Calculated properties

| Formula | Functional | Remark | Result |
|---|---|---|---|
| dissociation of adsorbed SiHF into SiF* and H* on Si-terminated TaSi2(10-12) | harmonic transition-state theory on r2SCAN+rVV10//rev-vdW-DF2 | the same calculation in rev-vdW-DF2 missed its lab check on barriers | log10 of the backward rate constant in s⁻¹ (300 °C, per site at unit coverages) 10.2 |
| Al(CH2CHCH2)(C2H5)2* dissociation into Al(C2H5)2* and CH2CHCH2* on the Al/Co-terminated CoAl(110) surface | harmonic transition-state theory on RPBE//rev-vdW-DF2 | the saddle has no imaginary mode on a rigid slab | log10 of the backward rate constant in s⁻¹ (300 °C, per site at unit coverages) 11.0; log10 of the reaction probability per collision from the gas (300 °C) 0.0 |
| dissociative splitting of P2(ads) to 2 P(ads) over Si-terminated NbSi2 (10-12) | harmonic transition-state theory on rev-vdW-DF2 | this method missed its lab check on barriers | log10 of the backward rate constant in s⁻¹ (300 °C, per site at unit coverages) 5.2 |
| reaction Al(CH3CH(CH2)CH3)3Cl* + Ti(N(CH3)2)2Cl* → Ti(CH3CH(CH2)CH3)(N(CH3)2)2Cl* + Al(CH3CH(CH2)CH3)2Cl* on Al-terminated γ-TiAl(110) | harmonic transition-state theory on optB88-vdW//rev-vdW-DF2 | the same calculation in rev-vdW-DF2 missed its lab check on barriers | log10 of the backward rate constant in s⁻¹ (300 °C, per site at unit coverages) 1.5 |